formula & case & theory & remark & infrared intensity (per cell, field normal to the surface) [km/mol] \\
\hline
hydroxylated (101) face of α-cristobalite SiO$_2$ with 4.9 OH nm⁻² present as single silanols & band of the O-H stretch of weakly hydrogen-bonded OH bonded to Hf and Si (one mode per cell) at the reacting site after the step Ge-O-H* + Hf(NMe2)4 → Ge-O-Hf(NMe2)3* + HNMe2 (earlier: GeCl4 binds at O-H and loses Cl as HCl, then H2O replaces the grafted group's Cl with OH, releasing HCl (three times)), cell area 1.6 nm² & PBEsol & not checked against measurements; the product may have lower forms & 0.1 \\